Simulation summary

We ran HSE06-D3(BJ)//r2SCAN+rVV10 on the reaction [C2H3O2]* + MoOCl4 → Cl* + [C2H3O2]MoOCl3 at a full inhibitor layer of acetic acid (bound by AcOH + OH* → C2H3O2* + H2O; 3.4 per nm²), less one molecule per cell, on a-SiO$_{2}$ with a surface OH coverage of 4.1 per nm² (slab cell with a surface area of 1.45 nm²) (remark: not checked against measurements; one patch of a glass that a learned potential made; the slab has a lower form) and found that its reaction energy (from the separated reactants to the adsorbed products) is -0.69 eV and its reaction energy (from the separated reactants to the separated products) is 0.25 eV.
We ran optB88-vdW//rev-vdW-DF2 on the dissociation of adsorbed SiH$_{3}$I into adsorbed SiH$_{2}$I and H on the Ni/Si-terminated NiSi(111) surface (remark: not checked against measurements) and found that its reaction energy (each species adsorbed separately) is -1.25 eV.
When the splitting of surface-bound CHNH$_{2}$ into surface-bound CNH$_{2}$ and one hydrogen adatom on the (001) face of beta-Mo$_{2}$N terminated by molybdenum and nitrogen is calculated with rev-vdW-DF2 (remark: not checked against measurements), the reaction energy (each species adsorbed separately) is -0.59 eV.
We ran optB88-vdW//r2SCAN+rVV10 on the reaction [C4H9S]* + HfI4 → I* + [C4H9S]HfI3 at a full inhibitor layer of butanethiol (bound by BuSH + OH* → C4H9S* + H2O; 3.3 per nm²), less one molecule per cell, on a-HfO$_{2}$ with a surface OH coverage of 6.7 per nm² (slab cell with a surface area of 1.19 nm²) (remark: not checked against measurements; one patch of a glass that a learned potential made) and found that its reaction energy (from the separated reactants to the separated products) is 0.31 eV.
We ran rev-vdW-DF2//r2SCAN+rVV10 on the reaction aniline → NHPh* + H* (by N-H scission) on bare WC(0001), ending in W (slab cell with a surface area of 0.88 nm²) (remark: not checked against measurements) and found that its reaction energy (from the separated reactants to the adsorbed products) is -3.25 eV.
When the reaction Ru(cymene)(chd)* → Ru(chd)* + cymene* on Ru(0001) (chd: 1,3-cyclohexadiene, cymene: p-cymene) is calculated with optB88-vdW//rev-vdW-DF2 (remark: this method puts whole depositions too far uphill), the reaction energy (each species adsorbed separately) is -2.56 eV.
When the reaction PH3* → PH2* + H* on Ru/Si-terminated CsCl-type RuSi(110) is calculated with optB88-vdW//rev-vdW-DF2 (remark: not checked against measurements), the reaction energy (each species adsorbed separately) is -0.07 eV.
We ran rev-vdW-DF2 on CH$_{3}$N(CH$_{2}$)CH$_{3}$* dissociation to CH$_{3}$N(CH$_{2}$)CH$_{2}$* + H* at the (111) surface of platinum (remark: not checked against measurements) and found that its reaction energy (each species adsorbed separately) is -0.15 eV.
When the ring-opening step cyclo[CCCHCHCCCHCH]* → CHCHCCCHCHCC* on Al/Ir-terminated IrAl(110) is calculated with r2SCAN+rVV10//rev-vdW-DF2 (remark: not checked against measurements), the reaction energy (each species adsorbed separately) is 0.12 eV.
We ran optB88-vdW//rev-vdW-DF2 on CH$_{3}$I* → CH$_{3}$* + I* on the Si-terminated NiSi$_{2}$(111) surface (remark: not checked against measurements) and found that its reaction energy (each species adsorbed separately) is -1.92 eV.
We ran r2SCAN+rVV10 on the reaction CH3S* + H2O → MeSH + OH* at a full inhibitor layer of methanethiol (bound by MeSH → CH3S* + ½ H2; 6.1 per nm²) on bare Cu(111) (1.48 nm² cell) (remark: this method missed its lab check on layers' densities and losses) and found that its reaction energy (from the separated reactants to the adsorbed products) is 0.60 eV, its reaction energy (from the separated reactants to the separated products) is 1.05 eV and its desorption energy of the gaseous product is 0.45 eV.
We ran optB88-vdW//rev-vdW-DF2 on CH$_{2}$* → CH* + H* over Ir(111) with a CH precoverage of 7.8 per nm² (lateral cell area: 1.03 nm²) (remark: not checked against measurements) and found that its reaction energy (each species adsorbed separately) is -0.14 eV.